crystal  space group  case  functional  calculated band-gap energy [eV]
InBNP  R3m  (11-20) surface, 8.5 Å film  DFT-HSE06  0.90
orthorhombic HfTeO5  Pnma, #62  -  HSE06@PBE  3.19